Y3Sc4N7 (R3m) / PET-OMat-S (machine-learned potential) / Voigt–Reuss–Hill shear modulus 130.0 GPa / isotropic Young's modulus in the Voigt–Reuss–Hill (VRH) scheme 312.1 GPa / C<sub>11</sub> 346.4 GPa / C<sub>12</sub> 92.90 GPa / C<sub>13</sub> 79.65 GPa / C<sub>33</sub> 363.8 GPa
beta-Sn (I4<sub>1</sub>/amd), (110) surface, 4.2 Å film / DFT (LDA) (remark: doubtful) / near-Fermi-level density of states (DOS, window half-width ≈ 0.2 eV) 0.666 states/eV per atom
ordered PbSe<sub>0.5</sub>Te<sub>0.5</sub> (P-1), neutral vacant lead site (VPb) (next to 2 Se and 4 Te), 24-atom cell, from the pure elements / DFT-PBEsol / formation energy 1.84 eV
YLaI<sub>6</sub> (R3) / PBE+D3(BJ) (remark: doubtful) / m<sub>e</sub>* 2.29 m_0
WTe<sub>2</sub>, two-dimensional crystal / hybrid DFT (HSE06) / electron affinity (EA) 3.24 eV
HfZr2SiO8 (I-4), Ga substituting for Si, 1 in 4 / MACE-MPA-0 (machine-learned potential) / substitution energy 4.04 eV
NaCl-type BaTe, neutral vacant tellurium site (VTe), 32-atom cell / DFT-PBE / total spin magnetic moment of the cell 0.000 Bohr magnetons / largest local magnetic moment (spin contribution) 0.000 Bohr magnetons
rock-salt InN, (110) surface, 6.6 Å film / DFT-PBEsol / work function Φ 4.50 eV